First-principles data

We ran PBEsol+SOC on VRh in Cmmm (+1.5% biaxial strain in the (100) plane) and found that its near-Fermi-level density of states (DOS, window half-width ≈ 0.2 eV) is 0.758 states/eV per atom and its average band velocity magnitude at E_F is 2.541 10⁵ m/s. When LiCuGa2Se2S2 in C2 is calculated with DFT-PBEsol, the electron effective mass is 0.16 m₀.